Simulation summary

We ran MS0 on BiCo2F9 (space group P321) and found that its DOS within ~0.4 eV of EF is 0.560 states/eV per atom, its degree of spin polarisation around EF is -80.07 % and its maximum spin magnetic moment on a single atom is 3.205 μB. When Mn5Co6Si (space group Immm) (+3% biaxial strain in the (001) plane) is calculated with r²SCAN, the DOS within ~0.4 eV of EF is 0.627 states/eV per atom, the degree of spin polarisation around EF is 60.30 % and the maximum spin magnetic moment on a single atom is 3.161 μB. We ran GGA-PBEsol on orthorhombic TiPdGe (space group Pnma, #62) ((100) biaxial strain, ε = -1%) and found that its DOS within ~0.4 eV of EF is 0.447 states/eV per atom, its E(ε) − E(0) is 2.876 meV per atom and its mean biaxial stress (tension positive) is -3.008 GPa. When monoclinic Sc6AsP2Sb3 (space group C2/m, #12) ((010) in-plane biaxial strain of -1.5%, no out-of-plane cell relaxation) is calculated with r2SCAN+SOC, the DOS within ~0.4 eV of EF is 0.195 states/eV per atom. We ran GAM on tetragonal ScZr3Cu4 (space group I4/mmm, #139) (I4/mmm site ordering, fraction of unlike pairs = 42%) and found that its DOS within ~0.4 eV of EF is 1.167 states/eV per atom. We ran GGA-PBEsol on Ag2InSeS2 (space group Cc) (+2% biaxial strain in the (001) plane) (remark: doubtful: the average over energy may be far from the value at the Fermi level itself, and can even change the other way) and found that its DOS within ~0.4 eV of EF is 0.461 states/eV per atom. We ran GGA-PBEsol on tetragonal FePt6Ni (space group P4/mmm, #123) ((001) biaxial strain, ε = +4.5%) and found that its DOS within ~0.4 eV of EF is 1.299 states/eV per atom, its degree of spin polarisation around EF is -15.45 %, its maximum spin magnetic moment on a single atom is 3.210 μB and its mean biaxial stress (tension positive) is 9.092 GPa. We ran LDA on monoclinic ordered Ge2.5Si1.5C3 (space group Cm, #8) ((001) biaxial strain, ε = -2%) and found that its DOS within ~0.4 eV of EF is 0.099 states/eV per atom. When paramontroseite vanadium dioxide (under uniaxial strain of -1% in the [001] direction) is calculated with GGA-PBEsol, the DOS within ~0.4 eV of EF is 0.512 states/eV per atom, the degree of spin polarisation around EF is 85.63 %, the maximum spin magnetic moment on a single atom is 0.772 μB, the E(ε) − E(0) is 0.296 meV per atom and the uniaxial stress σ (positive in tension) is -0.646 GPa. When orthorhombic Au9CuNi2 (space group Cmmm, #65) (keeping the Au9CuAg2 lattice) is calculated with GGA-PBEsol, the DOS within ~0.4 eV of EF is 0.695 states/eV per atom. When Ti2PtSiGe (space group I4/m) is calculated with N12, the DOS within ~0.4 eV of EF is 0.664 states/eV per atom. We ran HSE on orthorhombic Mn3Al2B2 (space group Cmmm, #65) (AFM, alternating (001) planes) and found that its DOS within ~0.4 eV of EF is 0.240 states/eV per atom and its maximum spin magnetic moment on a single atom is 3.135 μB. We ran HSE on triclinic Si4CSn2Ge (space group P1, #1) (Cm site ordering, fraction of unlike pairs = 33%) and found that its DOS within ~0.4 eV of EF is 0.180 states/eV per atom. When CuBi2S4 (space group C2/m) is calculated with GGA-PBEsol, the DOS within ~0.4 eV of EF is 0.458 states/eV per atom. We ran r²SCAN on orthorhombic Hf3NbO8 (space group Cmmm, #65) (under uniaxial strain of +1% in the [001] direction) (remark: doubtful: a missing or small moment may come from starting with too little spin, or none) and found that its DOS within ~0.4 eV of EF is 0.408 states/eV per atom. We ran r²SCAN on monoclinic InCo5S8 (space group C2/m, #12) and found that its DOS within ~0.4 eV of EF is 0.358 states/eV per atom.